compound  symmetry  theory  remark  net magnetic moment [μB per atom]
HoAgS2  P3m1  r2SCAN+rVV10  4f moments left out  0.0
F2NP  Cmc2_1, orthorhombic  r2SCAN+rVV10  -  0.0
Ti2AsTe2  R-3m  r2SCAN+rVV10  -  0.0
sodium manganese tin oxide (Na2MnSnO4)  P2/c, monoclinic  r2SCAN+U  -  0.0
Ca2Ir2Al  C2/c  r2SCAN meta-GGA  -  0.0
gallium zirconium nitride (GaZr3N2)  P6_3/mmc, hexagonal  r2SCANh  -  0.0
Pt2InBi intermetallic  P-6m2, hexagonal  r2SCAN meta-GGA  -  0.0
calcium ruthenium oxide (CaRuO4)  P-1, triclinic  r2SCAN meta-GGA  -  0.0
lanthanum hafnium oxide (La4Hf3O12)  R-3, rhombohedral  r2SCAN meta-GGA  -  0.0
CaZrMo(PO4)3  R3c  r2SCAN+U  -  0.0
Ti10CuSn6 intermetallic  P-31m, trigonal  r2SCAN meta-GGA  the magnetic order is undecided  0.0
CoFeLa2O8Sr2  Pm, monoclinic  r2SCAN+U  -  0.0